DFT results

Formula, System, Theory, Remark, Result
an In dangling bond (backed by two P and one O) near the interface of HfO2 on In-terminated InP(001), "0.9 Å into the InP from interface 2, the lower cation-terminated (001) face of InP against HfO2, total charge 0, reaction: In• + H2 → In-H + H", r²SCAN, "one path at one site in one model; the released atom ends up bonded, not free; not checked against measurements", energy of the initial state relative to the neutral dangling bond alone and H2 in the gas -0.09 eV; energy of the transition state relative to the neutral dangling bond alone and H2 in the gas 1.67 eV; energy of the final state relative to the neutral dangling bond alone and H2 in the gas 1.16 eV; reaction energy from separated reactants to separated products 2.09 eV
a Si dangling bond (backed by two Si and one O) near the interface of SiO2 on Si(001), "1.2 Å into the Si from interface 1, total charge 0, reaction: Si• + H2 → Si-H + H", LC-ωPBE, "one path at one site in one model; the released atom ends up bonded, not free; the same calculation in HSE06 missed its lab check", energy of the initial state relative to the neutral dangling bond alone and H2 in the gas 0.11 eV; energy of the transition state relative to the neutral dangling bond alone and H2 in the gas 1.01 eV; energy of the final state relative to the neutral dangling bond alone and H2 in the gas -0.41 eV; reaction energy from separated reactants to separated products 0.79 eV
near-interface Si DB (back bonds to 2 Si + 1 Ge) in nitrided SiO2/strained Si0.75Ge0.25(110) (lattice-matched to Si), "0.6 Å into the Si0.75Ge0.25 from interface 1, total charge 0, reaction: Si• + H2 → Si-H + H", HISS, "one path at one site in one model; the released atom ends up bonded, not free; an end point may not be fully relaxed; the same calculation in HSE06 missed its lab check", energy of the initial state relative to the neutral dangling bond alone and H2 in the gas 0.26 eV; reaction energy from separated reactants to separated products 1.04 eV
threefold-coordinated N with a dangling bond (bonded to three Ga) near the Si3N4/GaN(1-100) interface, "1.0 Å into the GaN from interface 2, total charge 0, reaction: N• + H2 → N-H + H", r2SCAN+rVV10, "one path at one site in one model; the start was held apart, and is no minimum; not checked against measurements", energy of the initial state relative to the neutral dangling bond alone and H2 in the gas 0.90 eV